{"formula": "Hg1 Rb2 Te2", "sg": "Ibam, orthorhombic", "xc": "PBE", "mass per unit volume [g/cc]": 4.76, "formation energy ΔE_cp relative to the most competing phases [meV atom⁻¹]": -36, "atomization energy per atom [eV atom⁻¹]": 2.08}
{"formula": "Na3AlF6 (trisodium hexafluoroaluminate)", "sg": "P21/c, monoclinic", "xc": "r2SCAN", "mass per unit volume [g/cc]": 3.02, "formation energy ΔE_cp relative to the most competing phases [meV atom⁻¹]": -34, "atomization energy per atom [eV atom⁻¹]": 4.61, "expt.": "density 2.97 g/cm³ (cryolite, 298 K)"}
{"formula": "Ag3 Bi2 Cs3", "sg": "R-3m, rhombohedral", "xc": "r2SCAN+rVV10", "mass per unit volume [g/cc]": 6.34, "formation energy ΔE_cp relative to the most competing phases [meV atom⁻¹]": 10, "atomization energy per atom [eV atom⁻¹]": 2.45}
{"formula": "Br6 P4 S3 Se3", "sg": "R3, rhombohedral", "xc": "r2SCAN+D4", "mass per unit volume [g/cc]": 2.93, "formation energy ΔE_cp relative to the most competing phases [meV atom⁻¹]": 23}
{"formula": "O3 Se1 Zr2", "sg": "P21/m, monoclinic", "xc": "r2SCAN", "mass per unit volume [g/cc]": 5.76, "formation energy ΔE_cp relative to the most competing phases [meV atom⁻¹]": 56, "atomization energy per atom [eV atom⁻¹]": 6.88}
{"formula": "P1 W3", "sg": "Pm-3n, cubic", "case": "without spin polarization", "xc": "r2SCAN", "mass per unit volume [g/cc]": 16.50, "atomization energy per atom [eV atom⁻¹]": 6.58, "N(E_F) [per eV per atom]": 0.58}
{"formula": "Al2 Co3 Na2 O9", "sg": "C2/m, monoclinic", "xc": "r2SCAN+U", "mass per unit volume [g/cc]": 3.93, "formation energy ΔE_cp relative to the most competing phases [meV atom⁻¹]": 75}
{"formula": "Ba3AsI3", "sg": "P21/m", "xc": "r2SCAN", "mass per unit volume [g/cc]": 4.34, "formation energy ΔE_cp relative to the most competing phases [meV atom⁻¹]": 13, "atomization energy per atom [eV atom⁻¹]": 3.71}
{"formula": "Ni2 S3 Tl1", "sg": "P-3m1, trigonal", "xc": "PBE", "mass per unit volume [g/cc]": 5.72, "formation energy ΔE_cp relative to the most competing phases [meV atom⁻¹]": -18, "atomization energy per atom [eV atom⁻¹]": 3.84}
{"formula": "Ir1 Si1 V1", "sg": "F-43m, cubic", "xc": "r2SCAN", "mass per unit volume [g/cc]": 9.67, "formation energy ΔE_cp relative to the most competing phases [meV atom⁻¹]": 62, "atomization energy per atom [eV atom⁻¹]": 6.23}
{"formula": "Lu1 Pa2 Pt5 Sc2", "sg": "P21/m, monoclinic", "xc": "r2SCAN", "mass per unit volume [g/cc]": 13.72, "formation energy ΔE_cp relative to the most competing phases [meV atom⁻¹]": -1, "atomization energy per atom [eV atom⁻¹]": 6.58, "N(E_F) [per eV per atom]": 0.84}
{"formula": "ordered PdIn0.75Al0.25", "sg": "Pm-3m, cubic", "xc": "r2SCAN", "mass per unit volume [g/cc]": 8.60, "formation energy ΔE_cp relative to the most competing phases [meV atom⁻¹]": 366, "atomization energy per atom [eV atom⁻¹]": 3.69, "N(E_F) [per eV per atom]": 0.37}